DFT results

With HSE12s, we obtain for AsP<sub>3</sub>Te<sub>6</sub> (space group Pm) (remark: doubtful: it includes the strain energy of another functional's geometry) a mixing energy relative to As<sub>2</sub>Te<sub>3</sub> and P<sub>2</sub>Te<sub>3</sub> in the R-3m structure of -14.64 meV atom⁻¹.